Calculated properties

Calculations on ZnHgCdTe3 in Imm2 with revTPSS yield a calculated band gap of 0.59 eV.
Calculations on CuSn in P4/mmm with r²SCAN (remark: doubtful: it relaxed to a cell whose proportions differ from the given one's by over 8%) yield a calculated band gap of 0.00 eV.
With HSE06@PBE, we obtain for Al2YLaO6 in P4/mmm (+1.5% shear, axes [110] and [001]) a calculated band gap of 4.84 eV.
Calculations on ZnBaOSe in Pm (under biaxial strain of -1.5% in the (001) plane) with HSE03 yield a calculated band gap of 1.63 eV.
With HSE06, we obtain for MgZnSSe in P3m1 a calculated band gap of 2.97 eV.
Measurements on NbLiO3 (R3c) at ambient pressure find a band gap of 4.0 eV (approximate value). Calculations on paraelectric NbLiO3 (P = 3 GPa) with PBE+rVV10L yield a calculated band gap of 2.64 eV.
With r²SCAN, we obtain for MoNb3Se8 in Pmm2 (under biaxial strain of -3% in the (010) plane) a calculated band gap of 0.00 eV.
With r²SCAN, we obtain for Zr2LiS4 in C2/m (under biaxial strain of -2.4% in the (100) plane) a calculated band gap of 0.00 eV.